## Ti2InSb3 (No. 115)
r2SCAN results
per-atom electron population of the occupied Ti(3d) states: 3.0
barycentre of the filled part of the Ti 3d band referenced to the Fermi energy: -1.48 eV
per-atom electron population of the occupied In(5s) states: 1.2
barycentre of the filled part of the In 5s band referenced to the Fermi energy: -6.18 eV
per-atom electron population of the occupied In(5p) states: 2.2
per-atom electron population of the occupied Sb(5s) states: 1.6

## Zr4CrZn3 (P4/mmm)
r2SCAN results
logarithmic derivative of the magnetic moment with respect to volume: 2.82
inverse volume compressibility: 107 GPa